Computed values

Ir2Co2SiGe [P4mm], 1 + 1 superlattice
functional: PET-OMat-S (machine-learned potential)
shear modulus (Hill average): 59.32 GPa
Young's modulus (Hill average): 163.4 GPa
highest zone-centre vibration of the computed cell: 431.4 cm⁻¹
Poisson's ratio (Hill average): 0.378
longitudinal speed of sound in a polycrystal: 4.864 km/s
transverse speed of sound in a polycrystal: 2.156 km/s

tetragonal TiPtPdAu [I-4m2, tetragonal]
functional: OFR2
density of states within about 0.4 eV of the Fermi level: 0.449 states/eV per atom